[PBEsol] AmBr2 in P21/c: density = 7.309 g/cm³, mean distance to the nearest neighbour = 2.991 Å, lattice constant b = 7.514 Å, lattice constant c = 7.168 Å, β of the conventional cell = 98.49 °, mean distance from the Br site to its first shell of neighbours = 3.024 Å [expt.: AmBr2 (SrBr2 type, P4/n): density 7 g/cm³]
[PBEsol] BaPdBi2 in Cmcm: density = 9.129 g/cm³, mean distance to the nearest neighbour = 2.957 Å, lattice constant a = 4.975 Å, lattice constant b = 19.01 Å, lattice constant c = 5.091 Å, mean distance from the Pd site to its 5 nearest neighbours = 2.772 Å
[r2SCAN] Hf2MnIr2NiAl2 in P-4m2: density = 12.80 g/cm³, mean distance to the nearest neighbour = 2.662 Å, lattice constant a = 4.361 Å, lattice constant c = 6.198 Å, mean distance from the Mn site to its 8 nearest neighbours = 2.658 Å
[PBEsol] BaPt4Ag in F-43m: density = 15.13 g/cm³, mean distance to the nearest neighbour = 2.859 Å, lattice constant a = 7.664 Å, mean distance from the Ba site to its 16 nearest neighbours = 3.213 Å
[r2SCAN] Ba2Zr2S5 in P4/mmm: density = 4.403 g/cm³, mean distance to the nearest neighbour = 2.687 Å, lattice constant a = 5.033 Å, lattice constant c = 9.194 Å, mean distance from the S site to its 2 nearest neighbours = 2.503 Å
[r2SCAN] CoCu3C6N6 in P-31m: density = 2.651 g/cm³, mean distance to the nearest neighbour = 1.327 Å
[HSE06+D3] MgTe in Fm-3m: density = 4.943 g/cm³, mean distance to the nearest neighbour = 2.944 Å, lattice constant a = 5.888 Å, shortest distance from Mg to another atom = 2.944 Å [expt.: MgTe (wurtzite, P63mc): density 3.85 g/cm³]
[HSE06] BaAgPSe4 in I-4: density = 4.160 g/cm³, mean distance to the nearest neighbour = 2.418 Å, lattice constant a = 7.453 Å, lattice constant c = 8.509 Å, mean distance from the Se site to its first shell of neighbours = 2.208 Å
[r2SCAN] Ti3Ga4 in Immm: density = 6.360 g/cm³, mean distance to the nearest neighbour = 2.558 Å, lattice constant a = 3.073 Å, lattice constant b = 4.074 Å, lattice constant c = 17.62 Å, mean distance from the Ti site to its first shell of neighbours = 2.803 Å
[r2SCAN] CuCPS in R3m, R3m order with 55% unlike pairs: density = 2.869 g/cm³, mean distance to the nearest neighbour = 1.760 Å, lattice constant a = 7.860 Å, lattice constant c = 17.99 Å
[r2SCAN] Pd3Sn7 in Im-3m: density = 8.415 g/cm³, mean distance to the nearest neighbour = 2.828 Å, lattice constant a = 9.683 Å, mean distance from the Sn site to its first shell of neighbours = 2.949 Å
[HSE06] Mg2LiAlTe4 in I-42m: density = 3.859 g/cm³, mean distance to the nearest neighbour = 2.687 Å, lattice constant a = 6.424 Å, lattice constant c = 12.36 Å, mean distance from the Li site to its 4 nearest neighbours = 2.789 Å
[r2SCAN] GeSnSTe in P2/m: density = 5.673 g/cm³, mean distance to the nearest neighbour = 2.876 Å, lattice constant a = 7.192 Å, lattice constant b = 4.183 Å, lattice constant c = 7.254 Å, β of the conventional cell = 109.7 °
[HSE06+D3] Al2Si4S11 in P-1: density = 2.091 g/cm³, mean distance to the nearest neighbour = 2.120 Å, lattice constant a = 6.273 Å, lattice constant b = 6.274 Å, lattice constant c = 12.16 Å, mean distance from the S site to its first shell of neighbours = 2.208 Å
[r2SCAN] Zr2SnP in P63/mmc: density = 6.480 g/cm³, mean distance to the nearest neighbour = 2.688 Å, lattice constant a = 3.701 Å, lattice constant c = 14.35 Å, mean distance from the Sn site to its 6 nearest neighbours = 3.034 Å
[r2SCAN] wurtzite ZnPo: density = 7.191 g/cm³, mean distance to the nearest neighbour = 2.738 Å, lattice constant a = 4.462 Å, lattice constant c = 7.348 Å, shortest distance from Zn to another atom = 2.738 Å [expt.: ZnPo (sphalerite, F-43m): density 7.2 g/cm³]